Computed values

* tetragonal Al2SbAs in P-4m2, no. 115, Mn(Al) center, alloy with ordered site occupancies: DD-RSH-CAM distance from the Mn atom to its nearest neighbour, As (charge 0) 2.56 Å, displacement of the Mn atom from the lattice site (charge 0) 0.16 Å, distance from the Mn atom to its nearest neighbour, As (charge -1) 2.58 Å, displacement of the Mn atom from the lattice site (charge -1) 0.12 Å